Crystal	Space group	Functional	Theoretical energy band gap [eV]
PuPtIn	P-62m	r²SCAN	0.00